Simulation summary

r²SCAN+D3(BJ) predicts that hexagonal HfClI3 [P63mc] has a formation energy of -1.45 eV per atom.
rVV10 gives triclinic C24H20ClNO2Se2 [P-1] a formation energy of -0.12 eV per atom.
PET-OMat-S (machine-learned potential) predicts that orthorhombic TaRh [Pmma] has a formation energy of -0.46 eV per atom.
WC predicts that orthorhombic Ga2GeO5 [Cmcm] (remark: doubtful: it includes the strain energy of another functional's geometry) has a formation energy of -1.76 eV per atom.
PBEsol gives rhombohedral HfInSe2 [R-3m] a formation energy of -0.93 eV per atom.
HSE06 gives rhombohedral PdIn2SnO6 [R3] a formation energy of -1.14 eV per atom.
HSE06 gives monoclinic Cs2SiS3 [C2/m] a formation energy of -1.25 eV per atom.
LDA predicts that Ca3V2O7 [I4/mmm] (remark: doubtful: it includes the strain energy of another functional's geometry) has a formation energy of -3.20 eV per atom.